DFT results

| crystal | case | functional | total spin population on the Hf atoms [electrons] | total spin population on the O atoms [electrons] | total spin population on the Si atoms [electrons] | total spin population on the Sn atoms [electrons] |
|---|---|---|---|---|---|---|
| m-HfO2 | Si_Hf-Sn_Hf complex, +1 charge state, S = 1/2, symmetry close to C1 | PBEsol on HSE06 geometries | -0.01 | 1.01 | 0.00 | 0.00 |